Calculated properties

Within RPBE//rev-vdW-DF2, the reaction Sc(acac)3* → Sc(CH3C(O)CHC(CH2)O)(acac)2* + H* on Al/Sc-terminated Al3Sc(111) precovered with 4.9 CH3 per nm² (2.03 nm² cell, acac: acetylacetonate) (remark: any barrier to entering the layer is left out) is found to have a transition-state level on the energy profile, with the gas-phase reactant as zero of 4.02 eV.
Sn on Hf's site next to interstitial H in monoclinic HfO2 in P21/c (net spin 0 μB at charge +1 and 1 μB at charge 0) was studied in DFT-HSE06 (remark: one charge is never the lowest (negative U); the host also self-traps holes; such values missed their lab check), where its luminescence band width at 0 K for capture of a hole by the defect with charge 0 equals 0.62 eV.
one Mo adatom at the triangular-microfaceted B step of the Co(0001) surface was studied in RPBE, where its closest Co contact distance at the base of the step equals 2.34 Å, its Bader charge at the step's foot equals 0.38 e and its Hirshfeld local magnetic moment magnitude at the bottom of the step equals 1.11 μB.
Within DFT-r2SCAN, a Zn atom (bonded to 4 O; 2.35 Å from the defect) at an O vacancy holding one H (charge -1; as H on metal; the missing O was bonded to 1 In and 3 Zn; nearest metals Zn at 1.9 Å, Zn at 2.0 Å, Zn at 2.1 Å, In at 2.6 Å and Zn at 3.1 Å) in amorphous In-Zn oxide (In:Zn = 1:5) (remark: such values missed their lab check; a learned potential made the glass; metals trap two of the electrons, and in HSE06 such forms are almost never as stable as charge +1) is found to have a ⁶⁷Zn quadrupole coupling C_Q (eQV_zz/h) of 29.6 MHz and a ηQ of 0.60.
O_i at the SiO2/Al0.25Ga0.75N interface for both polarities of Al0.25Ga0.75N (0.3 Å into the amorphous SiO2 from interface 2, the N face, (000-1), of Al0.25Ga0.75N against SiO2, bonded to 1 Ga + 1 O + 1 Si at charge +2, bonded to 1 Ga + 1 Si at charge -2) was studied in TASK (remark: one site in one model; the defect moves or rebonds away from this site; not converged with the cell's size; an unsure charge correction; its depth differs with its charge; the same calculation in HSE06 missed its lab check), where its effective correlation energy U (negative for negative-U behavior), charge state -1 equals -2.10 eV.
A Sr_{Hf} center in ordered Hf0.5Zr0.5O2 in Pc, No. 7 (spin state with total moment 2 μB for defect charge +2 and 1 μB for defect charge +1) was studied in DFT-HSE06 (remark: the same atoms are lower as another defect), where its total mass-weighted distortion ΔQ (+2/+1) equals 3.46 amu^½ Å and its largest atomic displacement between the +2 and +1 charge states equals 0.33 Å.
Within PBEsol on HSE06 geometries, the (H_{i} + Al_{Ti}) complex in rutile titanium dioxide (q = +1, S = 1/2, approximately C1 symmetry) is found to have a total aluminum spin population of 0.00 electrons, a total hydrogen spin population of 0.00 electrons, a total oxygen spin population of 1.09 electrons and a total titanium spin population of -0.08 electrons.
Within binary-encounter-Bethe (BEB) theory on G0W0 levels//ωB97X-D3(BJ), gaseous RhH(CO) (name: carbonylhydridorhodium) (remark: not checked against measurements) is found to have a total ionisation cross section σ_ion for 50 eV electrons of 10.2 Å², a total ionisation cross section σ_ion for 70 eV electrons of 10.8 Å², a total ionisation cross section σ_ion for 100 eV electrons of 10.6 Å², a total ionisation cross section σ_ion for 200 eV electrons of 8.75 Å², a total ionisation cross section σ_ion for 500 eV electrons of 5.33 Å² and a total ionisation cross section σ_ion for 1000 eV electrons of 3.28 Å².